Sc2SiGeO7 (P21) by rigid-ion Morse (force field) -> speed of sound (shear waves, polycrystal) 4.379 km s⁻¹, Θ_D (elastic) 634.5 K
CuGaOs2LaC (P4mm) by DFT-PBEsol -> mean atomic volume 15 A^3/atom
Ca3Pd2Ga3Ge (P-62m), (10-10) surface, 12.6 Å film by DFT-PBEsol -> surface energy 1.0 J/m²
In6Pt (P4/mmm), substitutional Pd on the Pt site (Pd_Pt), 1/4 substitution by DFT-r2SCAN -> lattice parameter along the a axis 4.556 Å, unit cell dimension c 8.264 Å, mean distance between the dopant and its 8 nearest neighbours 2.795 Å, relative change in mean atomic volume 0.149 %